Simulation summary

crystal & case & theory & remark & result \\
\hline
an O vacancy with added 2 H near the interface of monoclinic HfO2(001) on amorphous SiO2 & 1.5 Å into the monoclinic HfO2 from interface 1 & HSE06 & one site in one model; this method missed its lab check & isotropic hyperfine coupling constant A_iso of the 177Hf nucleus with the most spin density, charge state +1 -37.3 MHz \\
O vacancy near the interface of amorphous HfO2 on monolayer WSe2 & 5.0 Å into the amorphous HfO2 from interface 2, at a site bonded to 3 Hf & HSE06+D3(BJ) & one site in one model; this method missed its lab check & isotropic hyperfine coupling constant A_iso of the 177Hf nucleus with the most spin density, charge state +1 114.0 MHz \\
oxygen vacancy near the a-HfO2/a-In3GaZn2O8 interface & 3.4 Å into the amorphous HfO2 from interface 1, at a site bonded to 3 Hf & HSE06 & one site in one model; this method missed its lab check & isotropic hyperfine coupling constant A_iso of the 177Hf nucleus with the most spin density, charge state +1 115.0 MHz \\
O vacancy near the interface of amorphous HfO2 on monolayer WS2 & 4.2 Å into the amorphous HfO2 from interface 1, at a site bonded to 3 Hf & HSE06+D3(BJ) & one site in one model; this method missed its lab check & isotropic hyperfine coupling constant A_iso of the 177Hf nucleus with the most spin density, charge state +1 185.1 MHz \\
an O vacancy near the interface of HfO2 on Si(001) & 2.7 Å into the amorphous HfO2 from interface 1, the upper (001) face of Si against HfO2, at a site bonded to 3 Hf & HSE06 & one site in one model; this method missed its lab check & isotropic hyperfine coupling constant A_iso of the 177Hf nucleus with the most spin density, charge state +1 186.8 MHz \\
interstitial H near the a-HfO2/a-Al2O3 interface & 4.5 Å into the amorphous HfO2 from interface 2, bonded to 1 O at charge +1, bonded to 2 Hf at charge -1 & HSE06 & one site in one model; the H stays a proton, with its electrons on the stack's own atoms; this method missed its lab check & isotropic hyperfine coupling constant A_iso of the 177Hf nucleus with the most spin density, charge state 0 163.2 MHz \\
O vacancy near an interface of the HfO2/SiO2/Si(001) stack & 1.6 Å into the amorphous HfO2 from interface 2, the first interface of SiO2 with HfO2, at a site bonded to 3 Hf & HSE06 & one site in one model; this method missed its lab check & isotropic hyperfine coupling constant A_iso of the 177Hf nucleus with the most spin density, charge state +1 346.9 MHz \\
oxygen vacancy near the a-HfO2/a-InGa3Zn2O8 interface & 5.5 Å into the amorphous HfO2 from interface 2, at a site bonded to 4 Hf & HSE06 & one site in one model; this method missed its lab check & isotropic hyperfine coupling constant A_iso of the 177Hf nucleus with the most spin density, charge state +1 220.4 MHz \\